Calculated properties

formula	space group	functional	D_calc [g/cm³]	mean nearest-neighbour distance [Å]	cell length a [Å]	cell length c [Å]	average first-shell bond length around the S site [Å]	measured
trigonal NaLiZnS2	P3m1	r2SCAN meta-GGA	2.923	2.438	3.941	6.735	2.372	NaLiZnS2 (P-3m1): density = 2.885 g/cm³ (calculated from X-ray cell)